1. diamond cubic silicon in Fd$\bar{3}$m, Ge interstitial (Ge$_\text{i}$), charge +1, spin 1/2, about C3v symmetry, nucleus: Si with 4 Si at 2.38 to 2.40 Å and 1 Ge at 2.71 Å, 2.71 Å from the atom with the most spin: r²SCAN on HSE06 geometries (remark: this charge is never the stable one; probably depends on the cell's size; the isotropic part lacks core polarization) ²⁹Si isotropic hf coupling (A$_{xx}$ + A$_{yy}$ + A$_{zz}$)/3 -127 MHz, b(²⁹Si) (A∥ = a + 2b) 1.34 MHz
2. beta-silicon nitride, substitutional C on the Si site (C$_\text{Si}$), charge -3, spin 1/2, about C1 symmetry, nucleus: Si with 4 N at 1.72 to 1.74 Å, 2.51 Å from the atom with the most spin: r²SCAN on HSE06 geometries (remark: this charge is never the stable one; the isotropic part lacks core polarization) ²⁹Si isotropic hf coupling (A$_{xx}$ + A$_{yy}$ + A$_{zz}$)/3 -10.7 MHz, b(²⁹Si) (A∥ = a + 2b) -1.03 MHz
3. 4H-silicon carbide in P6$_{3}$mc, O-N pair (O$_\text{i}$–N$_\text{i}$), 4H polytype, charge 0, spin 1/2, about Cs symmetry, nucleus: Si with 1 N at 1.72 Å and 3 C at 1.84 to 1.88 Å, 1.72 Å from the atom with the most spin: PBEsol on HSE06 geometries (remark: this charge is never the stable one; the isotropic part lacks core polarization) ²⁹Si isotropic hf coupling (A$_{xx}$ + A$_{yy}$ + A$_{zz}$)/3 8.99 MHz, b(²⁹Si) (A∥ = a + 2b) -0.05 MHz